First-principles data

Sn2GeSi (Pmm2), +1.5% biaxial strain in the (100) plane
functional: DFT (r2SCAN)
density of states within about 0.2 eV of the Fermi level: 0.044 states/eV per atom
energy relative to the unstrained cell: 4.724 meV/atom
mean in-plane stress, positive in tension: 1.849 GPa

hexagonal close-packed Pt
functional: DFT (r2SCAN)
density of states within about 0.2 eV of the Fermi level: 1.733 states/eV per atom
energy relative to the fcc structure: 57.90 meV/atom